First-principles data

gaseous NCl2, name: nitrogen dichloride by G0W0@ωB97X-D3(BJ)//ωB97X-D3(BJ) (remark: not checked against measurements) → IE of occupied level 7, numbered from the top with degenerate levels merged 15.3 eV, IE of occupied level 8, numbered from the top with degenerate levels merged 15.6 eV, IE of occupied level 9, numbered from the top with degenerate levels merged 15.9 eV, IE of occupied level 10, numbered from the top with degenerate levels merged 16.7 eV, IE of occupied level 11, numbered from the top with degenerate levels merged 17.0 eV, IE of occupied level 12, numbered from the top with degenerate levels merged 21.7 eV